According to r2SCAN meta-GGA, TiO2 in No. 136 (rutile-type, pulled along [100] with all other stress components at zero) (remark: past the first instability in r2SCAN) has a true tensile stress at 17.5% strain of 27.6 GPa, a true tensile stress at 20% strain of 30.0 GPa, a true tensile stress at 22.5% strain of 31.8 GPa, a true tensile stress at 25% strain of 32.6 GPa, a true tensile stress at 27.5% strain of 33.2 GPa and a true tensile stress at 30% strain of 33.1 GPa.
At the DFT (PBEsol) level, CeO2 in No. 225 (CaF2-type, under uniaxial tensile stress along [100]) (remark: past the first instability in r2SCAN) shows a true tensile stress at 52.5% strain of 75.5 GPa, a true tensile stress at 55% strain of 74.9 GPa and a true tensile stress at 57.5% strain of 73.8 GPa.